DFT results

BaRhCoP2 (I-4m2) was studied in r2SCAN+rVV10, where its DOS near E_F (about ±0.2 eV) equals 0.784 states/eV per atom.
Within TM, NbWSbP (Imm2) (using the NbWAsP cell parameters) is found to have a DOS near E_F (about ±0.2 eV) of 0.372 states/eV per atom and an average v_F of 5.178 10⁵ m/s.
Within PBEsol, Ta2V4C3 (P3m1) (remark: doubtful: the average over energy may be far from the value at the Fermi level itself, and can even change the other way) is found to have a DOS near E_F (about ±0.2 eV) of 0.426 states/eV per atom.
Within PBEsol, Ti2CoAl3 (P4/mmm) is found to have a DOS near E_F (about ±0.2 eV) of 0.778 states/eV per atom, a G_VRH of 85.17 GPa, a VRH-averaged elastic modulus E of 211.4 GPa, an elastic stiffness coefficient c11 of 237.5 GPa, an elastic stiffness coefficient c12 of 73.43 GPa and an elastic stiffness coefficient c13 of 104.9 GPa.
Ca2Cu3 (Immm) was studied in r2SCAN+rVV10, where its DOS near E_F (about ±0.2 eV) equals 0.496 states/eV per atom.
Within MS2, BaBiSe3 (Imma) is found to have a DOS near E_F (about ±0.2 eV) of 0.197 states/eV per atom.
WTiSi2 (P4mm) (using the WMoSi2 cell parameters) was studied in AM05, where its DOS near E_F (about ±0.2 eV) equals 0.491 states/eV per atom and its average v_F equals 4.867 10⁵ m/s.
TiNbCAs (P6_3mc) was studied in LDA, where its DOS near E_F (about ±0.2 eV) equals 0.250 states/eV per atom.
Within HSE06, scandium monoselenide (ScSe) (P6_3/mmc) is found to have a DOS near E_F (about ±0.2 eV) of 0.332 states/eV per atom.
Within PBEsol, Ni4SeTe3 (R3m) is found to have a DOS near E_F (about ±0.2 eV) of 0.885 states/eV per atom.
Within LDA, Y5SbBi4 (Immm) is found to have a DOS near E_F (about ±0.2 eV) of 0.154 states/eV per atom.
Pt3In (I4/mmm) was studied in r2SCAN, where its DOS near E_F (about ±0.2 eV) equals 0.626 states/eV per atom.